First-principles data

## bare (101) surface of anatase TiO<sub>2</sub>, surface Ti atom (bonded to 5 O, and to F of the adsorbate; 0.6 Å below the adsorbate-free surface's top heavy atom) beside reacted SiF4 (split into F3Si (on O and Ti) and F (on Ti)), coverage 0.86 per nm²
r2SCAN+rVV10 results
remark: other products may be lower
minimum Ti–O bond length: 1.91 angstrom
max. Ti-O bond distance: 2.13 angstrom
Ti(surface)-F(adsorbate) bond distance: 1.78 angstrom